Calculated properties

α-cristobalite SiO2(101) surface with 4.9 single silanol groups per nm², band of the bend of OH bonded to Mg and Si (the higher in wavenumber of 2 such; one mode per cell) at the reacting site after the step Mg-O-H* + HfCl4 → Mg-O-HfCl3* + HCl (earlier: MgCp2 binds at O-H and loses Cp as CpH, then H2O replaces the grafted group's Cp with OH, releasing CpH), A_cell = 1.6 nm² by PBEsol (remark: such values missed their lab check in r2SCAN+rVV10; the product may have lower forms) → ω_harm 1058 1/cm